{"formula": "freestanding anatase (I41/amd) TiO₂ (101) slab with 6 cation layers", "case": "2×1 lateral cell (39 Å²), no adsorbates, 1 substitutional Ce at Ti sites, dopants in the film centre", "xc": "LDA on r2SCAN+rVV10 geometries", "remark": "not checked against measurements", "solution energy (taking up fluorite CeO2 and giving off rutile TiO2) [eV per Ce]": 1.937, "absolute difference in vacuum-level step between the doped and undoped films [eV]": 0.03}